Simulation summary

- CsAuF6 (No. 148), (11-20) face, 8.0 Å film: r2SCAN EA 6.24 eV
- TaBSe (R-3m), neutral Ta vacancy, 24-atom cell: rVV10 DOS within ~0.4 eV of EF 0.315 states/eV per atom
- CaNiPN (P4/nmm), (100) surface, 10.9 Å film: r2SCAN surface energy σ 1.41 J/m²
- Ca3Ni2Ga3 (No. 2), neutral calcium monovacancy (14-fold site), 32-atom cell, from the pure elements: r²SCAN+rVV10 E_f 2.39 eV
- TiAl2 (No. 141), silver replacing aluminum (next to 8 Al and 4 Ti), 1 in 16: PBEsol DOS within ~0.4 eV of EF 0.474 states/eV per atom
- BaSn2Te3 (No. 2), (0 1 0) face, 14.0 Å film: HSE12s calculated energy gap 1.15 eV
- chalcopyrite ZnSnAs2, gallium replacing tin, 1 in 8: AK13 calculated widest DOS gap near the Fermi level EF 0.792 eV, calculated occupied-unoccupied gap 0.000 eV [measured: undoped ZnSnAs2 (I-42d): band gap = 0.7 eV]
- ordered In0.25Ga0.5Al0.25As (No. 5): HSE06 conduction-band effective mass 0.07 mₑ